We ran DFT (r2SCAN) on BaFe₂AsN₂ (P2₁/m) and found that its per-atom electron population of the occupied As(4p) states is 3.9, its DOS-weighted average of E − EF over occupied As 4p states is -3.47 eV, its per-atom electron population of the occupied N(2p) states is 4.1 and its DOS-weighted average of E − EF over occupied N 2p states is -4.08 eV.
We ran r2SCAN+U on InWO₄ (Cmmm) and found that its saturation magnetization is 0.16 T.
We ran DFT (r2SCAN) on Cu₂Zn₈Al (C2/m) (remark: elastically unstable) and found that its elastic tensor component C46 is -13.8 GPa.
When Ag₂AuGa₂ (C2/c) is calculated with DFT (r2SCAN), the shortest Au–Ga distance is 2.58 Å and the shortest Ag–Ga distance is 2.63 Å.
When Hf₅Ti₅Si₆ (Amm2) is calculated with DFT (r2SCAN), the per-atom electron population of the occupied Hf(5d) states is 3.2, the DOS-weighted average of E − EF over occupied Hf 5d states is -2.24 eV, the per-atom electron population of the occupied Ti(3d) states is 3.0, the DOS-weighted average of E − EF over occupied Ti 3d states is -1.62 eV, the per-atom electron population of the occupied Si(3p) states is 3.1 and the DOS-weighted average of E − EF over occupied Si 3p states is -3.12 eV.
When C₆H₁₅CdN₉O₃ (Cc) is calculated with r2SCAN+rVV10, the mean Bader atomic volume of cadmium is 15.7 Å³, the mean Bader atomic volume of carbon is 7.7 Å³, the mean Bader atomic volume of oxygen is 19.2 Å³, the mean Bader atomic volume of nitrogen is 12.6 Å³ and the mean Bader atomic volume of hydrogen is 4.3 Å³.
We ran DFT (r2SCAN) on Ti₈CN₂ (C2/m) and found that its absorption cross section per unit volume of a small sphere in water from 400 to 700 nm is 15 μm²/μm³ and its absorption cross section per unit volume of a small sphere in water from 700 to 1350 nm is 5.4 μm²/μm³.
We ran r2SCAN+U on Ba₂MnPtO₆ (P-3m1) and found that its elastic tensor component C11 is 150 GPa, its elastic tensor component C12 is 55.2 GPa, its elastic tensor component C13 is 33.5 GPa, its elastic tensor component C33 is 233 GPa, its elastic tensor component C44 is -7.8 GPa and its elastic tensor component C14 is 0.2 GPa.
When LaAgGeTe₃ (P2₁/m) is calculated with r2SCAN+rVV10 shifted to the HSE06 gap, the long-wavelength index of refraction is 3.62, the high-frequency dielectric constant is 13.1, the refractive index at 589 nm is 4.82, the Δn(λ → ∞) is 0.222, the birefringence at 589 nm is 0.569 and the direct absorption onset at α = 1 μm⁻¹ is 1.70 eV.
When MnRu₄Ge₃ (I4/mmm) is calculated with DFT (r2SCAN), the heat of formation is -0.27 eV atom⁻¹.
We ran r2SCAN+rVV10 on Cu(C₃H₄O₃N)₂·2H₂O (P-1) and found that its per-atom electron population of the occupied C(2p) states is 2.5, its occupied C 2p band center relative to the valence band maximum is -5.44 eV, its per-atom electron population of the occupied O(2p) states is 4.7 and its occupied O 2p band center relative to the valence band maximum is -4.34 eV.
We ran DFT (r2SCAN) on Ti2Pd2Cu2InAl (P-4m2) and found that its per-atom electron population of the occupied Ti(3d) states is 2.9, its DOS-weighted average of E − EF over occupied Ti 3d states is -1.97 eV, its per-atom electron population of the occupied Pd(4d) states is 9.2, its DOS-weighted average of E − EF over occupied Pd 4d states is -3.92 eV, its per-atom electron population of the occupied Cu(3d) states is 9.7 and its DOS-weighted average of E − EF over occupied Cu 3d states is -3.34 eV.
When La3SnO6 (R-3) is calculated with DFT (r2SCAN), the Vzz at the La nucleus is 6.64 ×10²¹ V/m², the lanthanum electric field gradient (EFG) asymmetry parameter is 0.80, the La NQCC (absolute value) is 33.1 MHz and the La NQR frequency ν_NQR (highest line) is 6.60 MHz.
When CePu₂O₄ (Fd-3m) is calculated with r2SCAN+U, the net magnetization is 1.71 μB per atom.
When Sc₃PdPt₂Ga₃ (P-62m) is calculated with DFT (r2SCAN), the plasma frequency is 3.95 eV, the Fermi velocity vF (rms) is 4.15 ×10⁵ m/s, the figure of merit ρ0λ is 14.6 ×10⁻¹⁶ Ω m², the lowest free-carrier plasma energy is 3.18 eV, the highest plasma frequency ωp in any direction is 5.14 eV and the resistivity–mean free path product along the best axis is 8.43 ×10⁻¹⁶ Ω m².
When BaCo₆S₈ (R-3) is calculated with DFT (r2SCAN), the shortest Co–S distance is 2.17 Å and the shortest Ba–S distance is 2.99 Å.
We ran r2SCAN shifted to the HSE06 gap on Ba2CdZnO2Se2 (P3m1) and found that its long-wavelength index of refraction is 2.20, its high-frequency dielectric constant is 4.83, its refractive index at 589 nm is 2.32, its Δn(λ → ∞) is 0.171, its birefringence at 589 nm is 0.238 and its direct absorption onset at α = 1 μm⁻¹ is 2.75 eV.
When Sr3Cu6Ga5 (Immm) is calculated with DFT (r2SCAN), the volume per atom is 19.0 Å³ per atom.
We ran r2SCAN+rVV10 on C₁₄H₁₂ClNO₂S (P-1) and found that its energy spacing of the two uppermost valence bands is 0.00 eV.
When Rb₃Ca₂PaS₆ (C2/m) is calculated with hybrid DFT (HSE06), the computed band gap Eg is 3.53 eV.
When BaHgUBr₆ (P-31c) is calculated with r2SCAN+rVV10, the mean Bader charge on barium atoms is 1.59 e, the mean Bader charge on mercury atoms is 0.03 e, the mean Bader charge on uranium atoms is 2.21 e and the mean Bader charge on bromine atoms is -0.64 e.
When K3Ca2PaTe6 (C2/m) is calculated with r2SCAN+rVV10, the shortest Pa–Te distance is 3.02 Å, the shortest Ca–Te distance is 3.18 Å and the shortest K–Te distance is 3.45 Å.
We ran DFT (r2SCAN) on SrAu₆In₂Al₂ (C2/m) and found that its real part of the dielectric function at 633 nm is -15 and its imaginary permittivity ε″ at 633 nm is 20.
We ran DFT (r2SCAN) on Lu₆IrO₁₂ (R-3) and found that its per-atom electron population of the occupied Lu(5d) states is 1.2, its occupied Lu 5d band center relative to the valence band maximum is -2.87 eV, its per-atom electron population of the occupied Lu(4f) states is 14, its occupied Lu 4f band center relative to the valence band maximum is -1.84 eV, its per-atom electron population of the occupied Ir(5d) states is 6.0 and its occupied Ir 5d band center relative to the valence band maximum is -4.87 eV.
We ran r2SCAN+rVV10 on Ba2CuAu (R3m) (remark: metallic, and in good metals electrons carry most of the heat) and found that its electronic part of the thermal conductivity (WF law, r2SCAN, 300 K) is 21 W/mK, its B/G ratio is 2.54, its longitudinal speed of sound is 2.27 km s⁻¹, its shear wave velocity is 1.16 km s⁻¹, its average sound speed v_avg is 1.30 km s⁻¹, its ΘD is 115 K and its minimum lattice thermal conductivity κ_min is 0.23 W/mK.
When Ba₃Ni₂Ga₉ (Immm) is calculated with DFT (r2SCAN), the mean Bader atomic volume of barium is 27.0 Å³, the mean Bader atomic volume of nickel is 16.8 Å³ and the mean Bader atomic volume of gallium is 21.3 Å³.
When Sr₂IrPtAl₄ (Amm2) is calculated with DFT (r2SCAN), the ε″ (interband, 0.5 eV) is 47, the ε″ (interband, 0.75 eV) is 38, the ε″ (interband, 1 eV) is 26, the ε″ (interband, 1.25 eV) is 21, the ε″ (interband, 1.5 eV) is 18 and the ε″ (interband, 2 eV) is 8.1.
We ran DFT (r2SCAN) on Sc₃RuIn₃Ge₂ (P-62m) and found that its per-atom electron population of the occupied Sc(3d) states is 1.8, its DOS-weighted average of E − EF over occupied Sc 3d states is -1.97 eV, its per-atom electron population of the occupied Ru(4d) states is 7.6, its DOS-weighted average of E − EF over occupied Ru 4d states is -1.84 eV, its per-atom electron population of the occupied In(5s) states is 1.0 and its DOS-weighted average of E − EF over occupied In 5s states is -6.39 eV.
When LaSCl (P4/nmm) is calculated with r2SCAN+rVV10 shifted to the HSE06 gap, the long-wavelength index of refraction is 2.18, the high-frequency dielectric constant is 4.75, the refractive index at 589 nm is 2.27, the Δn(λ → ∞) is 0.086, the birefringence at 589 nm is 0.108 and the Abbe coefficient is 18.
We ran DFT (r2SCAN) on KSnO2 (P-1) and found that its shortest Sn–O distance is 2.04 Å and its shortest K–O distance is 2.61 Å.
We ran r2SCAN+rVV10 on C₁₁H₁₆N₄O (P-1) and found that its computed band gap Eg is 3.86 eV.
When Na4Ce3NdS8 (R-3m) is calculated with DFT (r2SCAN), the volume per atom is 24.8 Å³ per atom.